When β-InSe in P63/mmc is calculated with DFT-LDA, the lowest optical phonon at the zone centre (negative if imaginary) is 17.92 cm⁻¹.
When beta-H₂NiO₂ (under biaxial strain of -0.75% in the (0001) plane) is calculated with r2SCAN+rVV10, the lowest optical phonon at the zone centre (negative if imaginary) is 335.9 cm⁻¹.